Computed values

We ran WC on AlB2N2P (I-4m2) (+2.4% biaxial strain in the (001) plane) and found that its calculated smallest direct gap is 1.212 eV. When ScGaN2 (P3m1) (+3% biaxial strain in the (0001) plane) is calculated with RPBE, the calculated smallest direct gap is 1.365 eV. In experiments on unstrained SiC (cubic, F-43m), the smallest direct gap is 6.0 eV (300 K). We ran hybrid DFT (HSE06) on 3C-silicon carbide (-2% strain applied along the [001] axis) and found that its calculated smallest direct gap is 5.750 eV. We ran HSE06@PBE on cubic perovskite rubidium zinc fluoride (Pm-3m) (keeping the KZnF<sub>3</sub> lattice) and found that its calculated smallest direct gap is 7.872 eV.